amorphous InGaZnO$_4$ quenched at 270 K/ps, O atom (bonded to 1 In, 1 Ga and 1 Zn; 3.26 Å from the defect) at interstitial H (charge -1; as H on metal; nearest metals Zn at 1.7 Å, In at 1.8 Å, Ga at 3.0 Å, Zn at 3.0 Å and Ga at 3.5 Å) by HSE06 on r²SCAN geometries (remark: such values missed their lab check; a learned potential made the glass; usually not the lowest form at this charge) → ¹⁷O quadrupolar coupling constant C_Q 5.74 MHz